DFT results

crystal  space group  system  method  remark  result  measured
Y₄SnTe₄  C2/m, monoclinic  +1.5% biaxial strain in the (100) plane  r2SCAN meta-GGA  -  lattice parameter along the a axis 14.56 Å; lattice parameter b 4.446 Å; c lattice constant 10.92 Å; theoretical density 5.372 g/cm3; mean nearest-neighbour distance 3.087 Å; shortest Y–X distance (X in the first shell) 3.069 Å  -
Al4SiO8  C2/m  -2.4% biaxial strain in the (001) plane  r2SCAN meta-GGA  -  calculated smallest direct gap 5.974 eV  unstrained Al4SiO8 (mullite, Pbam): band gap 7.7 eV (single crystal, 2:1-mullite)
Pt₂Ge₃Se₅  R-3m, rhombohedral  -  PET-MAD-S 1.6 (machine-learned potential)  -  incompressibility 80 GPa  -
scandium dioxide (ScO₂)  C2/m, monoclinic  +1.2% biaxial strain in the (001) plane  AM05  -  calculated smallest direct gap 3.492 eV  -
PtFe₅  C2/m, monoclinic  spins ferromagnetic  DFT (PBEsol)  -  DOS near EF (about ±0.2 eV) 0.791 states/eV per atom; spin polarisation of the electronic states near the Fermi level -34.09 %; maximum atom-resolved spin moment 2.657 μ_B  -
AuNiCo₆In₄  P3m1, trigonal  -  MACE-MPA-0 (machine-learned potential)  without LO-TO splitting  highest phonon wavenumber at q = 0 (without LO–TO splitting) 217 cm^-1  -
Ti2NbSn  P42/mmc  -  DFT (PBEsol)  -  E_f -0.30 eV/atom  -
LiAgGeN₂  P-4m2, tetragonal  -  DFT-LDA  -  softest optical mode frequency at q = 0 (negative if unstable) 41.66 cm^-1  -
RhPdIn₂  Fm-3m, cubic  -  PBEsol+DMFT  -  largest screened d-shell local moment in the paramagnetic phase 0.087 μ_B; largest instantaneous d-shell magnetic moment 1.106 μ_B; quasiparticle mass enhancement 1.076  -
CsAgBr2I  I4/mmm  -  PBEsol+D3(BJ)  doubtful  E_f -1.15 eV/atom  -
Sn₃GeC₁₀  R3m, rhombohedral  -  DFT (PBEsol)  -  DOS near EF (about ±0.4 eV) 0.109 states/eV per atom  -
Pu₃Ga  P4mm, tetragonal  -  rev-vdW-DF2  -  net magnetization 0.00 μB/atom  -
Ga₂PAs  R-3m, rhombohedral  -  r2SCAN meta-GGA  -  modulus of rigidity (Hill average) 50.56 GPa; E_VRH 123.5 GPa; C11 144.8 GPa; C12 41.31 GPa; C13 28.06 GPa  -
LaYScGaC  Pmmm, orthorhombic  +1.6% biaxial strain in the (001) plane, other dimensions held  r2SCAN meta-GGA  -  mean nearest-neighbour distance 2.607 Å; shortest Sc–X distance (X in the first shell) 2.304 Å; distance from scandium to the furthest atom in its first coordination sphere 2.305 Å  -
CN  Pnnm  at 4 GPa  r2SCAN meta-GGA  -  harmonic mean of the directional hole effective masses 0.618 m_0  -
Rb₃MnH₆  Fm-3m, cubic  -  DFT (PBEsol)  -  calculated band gap 0.00 eV  -
FeCo₂Ga₃  P4/mmm, tetragonal  -  PET-OMat-S (machine-learned potential)  -  modulus of rigidity (Hill average) 73.43 GPa; E_VRH 193.2 GPa; C11 230.8 GPa; C12 151.7 GPa; C13 140.5 GPa; C33 243.3 GPa  -
InScN2  P3m1  -  SevenNet-0 (machine-learned potential)  -  modulus of rigidity (Hill average) 58.53 GPa; E_VRH 155.3 GPa; ω_max(Γ) of the simulation cell 545.6 cm^-1; energy per atom referenced to the P-3m1-ordered phase with 50% unlike pairs -7.987 meV atom⁻¹; νH 0.327; longitudinal acoustic velocity (polycrystalline average) 6.453 km s⁻¹  -
FeCoSi  P6₃/mmc, hexagonal  -  MACE-MPA-0 (machine-learned potential)  -  incompressibility 217 GPa  -
SnSeTe  Immm, orthorhombic  at 4.5 GPa  r2SCAN+D3(BJ)  -  V/N 30.3 Å^3/atom  -
La6UO12  R-3  +1% biaxial strain in the (0001) plane  r2SCAN meta-GGA  -  softest optical mode frequency at q = 0 (negative if unstable) 86.64 cm^-1; average ε∞ 4.284; polarization-averaged long-wavelength refractive index 2.070; signed birefringence (nε − nω) -0.049  -
Nb₄Pd₃PtSi₈  I-42m, tetragonal  -  PET-OMat-S (machine-learned potential)  -  softest optical mode frequency at q = 0 (negative if unstable) 49.82 cm^-1  -
V₃S₂Te₄  P3m1, trigonal  on the lattice of Nb3S2Te4  rev-vdW-DF2  -  DOS near EF (about ±0.2 eV) 0.643 states/eV per atom; spin polarisation of the electronic states near the Fermi level 7.69 %; maximum atom-resolved spin moment 1.142 μ_B  -
Ti₅Mg₃  Cmmm, orthorhombic  -  DFT (PBEsol)  -  V/N 18.0 Å^3/atom  -